EuCr₂Si₂B (space group P4/mmm, no. 123); GGA-PBE; E_f: -0.39 eV atom⁻¹